DFT results

| compound | symmetry | case | method | remark | result |
|---|---|---|---|---|---|
| amorphous oxide with a metal composition of In:Ga:Zn = 4:1:1 | - | Ga atom (bonded to 5 O; 3.02 Å from the defect) at an O vacancy holding one H (charge -1; as H on metal; the missing O was bonded to 3 In and 1 Ga; nearest metals In at 1.6 Å, In at 1.7 Å, In at 2.5 Å, In at 3.3 Å and In at 3.4 Å) | HSE06 on r2SCAN geometries | such values missed their lab check; a learned potential made the glass; it may ionize in a larger cell; metals trap two of the electrons, and in HSE06 such forms are almost never as stable as charge +1; the sign means little, as η is near 1 | ⁷¹Ga quadrupole coupling constant (C_Q) 6.0 MHz |
| gas-phase DI channel e⁻ + Mg(SiH3)Cl → 2e⁻ + Mg(SiH3)⁺ + Cl | - | - | r2SCAN-D4//ωB97X-D3(BJ) | not checked against measurements | thermodynamic threshold energy at 0 K 11.41 eV |
| interstitial N at the coincidence interface of RuAl(110) with Ta-terminated WC-type TaN(0001) | - | one solute atom per 1.51 nm², matched at 6:10 surface cells, rotated by 24.7°, TaN strained by 1.6% and -0.5% | r²SCAN | this method missed its lab check; an idealized interface, with no sites tried inside the TaN; its electronic state is unsure; the host has moments that may be an artifact; the conductor would break within itself first | solute-induced change in the work of separation per solute atom in the Rice-Wang model, solute on the RuAl side after fracture (negative = embrittling) 0.15 eV; change in work of separation per unit area, solute on the RuAl fracture surface 0.02 J m-2 |
| CoPtO2 (platinum cobaltate) | R-3m | r2SCAN-optimized geometry | r2SCAN+SOC | - | ⟨v_F⟩ 9.79 ×10⁵ m/s |
| bare TiN(100) | - | RuO4 adsorbed on a full inhibitor layer of CF3COOH (bound by CF3COOH → C2O2F3* + ½ H2; 5.6 per nm²), less one molecule per cell,, 1.78 nm² cell, gas at 10 Pa | transition-state theory on rev-vdW-DF2//r2SCAN+rVV10 | not checked against measurements; with estimated vibrations | log10 of the equilibrium site occupancy (fraction of sites) by the intact molecule at 250 °C, neglecting reactions 0.0 |
| clean Pt(111) surface | - | reaction MoCl5 → MoCl4* + Cl* at a full inhibitor layer of bis(dimethylamino)dimethylsilane (bound by SiMe2(NMe2)2 → SiC6H17N2* + ½ H2; 1.2 per nm²), supercell area of 1.67 nm² | optB88-vdW//r2SCAN+rVV10 | not checked against measurements | ΔE_r for forming the adsorbed products from the non-interacting reactants -3.10 eV |
| W (tungsten) | Im-3m | freestanding 1.79 nm thick membrane with (110) surface orientation, made, 8-atomic-layer-thick film | RPBE on rescaled r2SCAN geometries | not checked against measurements | per-atom excess energy E_exc vs. bulk (0 K) 0.350 eV atom⁻¹; effective surface energy γ_eff at 0 K (excess energy per nominal area) 3.10 J m-2 |
| aqueous [Cd(C2H3N3)(H2O)5]²⁺ | - | octahedral, singlet, ligand bound by 1 ring N, protonated at ring N; ligand, in any protonation state: 1,2,4-triazole | B3LYP-D4/C-PCM with no outer waters | - | maximum harmonic vibrational wavenumber 3830 cm^-1 |
| the reaction AlCl2* → AlCl* + Cl* on Ni(111) | - | - | RPBE//rev-vdW-DF2 | - | activation barrier relative to the adsorbed reactant 0.17 eV |
| unimolecular decomposition of SiH3(SH)(g) to SiH2(SH)(g) and H(g) | - | - | B2GP-PLYP-D3(BJ)//ωB97X-D3(BJ) | not checked against measurements | bond dissociation energy D_0 3.73 eV |
| RhH(PF3)2 adsorbate on Si-terminated RhSi(011) with the MnP structure (lattice axes b < a < c) | - | - | rev-vdW-DF2 | - | sum of net atomic Bader charges over the adsorbate -0.80 e; ΔΦ (after minus before adsorption) at one adsorbate per 1.58 nm² 0.33 eV; upper end of the adsorbate's harmonic vibrational spectrum 1424 cm^-1 |
| clean Cu(111) surface | - | reaction HfCpCl3 → Hf(C5H5)Cl2* + Cl* (HfCpCl3 = trichloro(cyclopentadienyl)hafnium) at a full inhibitor layer of acetylacetone (enol) (bound by Hacac → C5H7O2* + ½ H2; 2.7 per nm²), supercell area of 1.48 nm² | rev-vdW-DF2//r2SCAN+rVV10 | not checked against measurements; the inhibitors move aside, over an unknown barrier | ΔE_r for forming the adsorbed products from the non-interacting reactants 0.09 eV |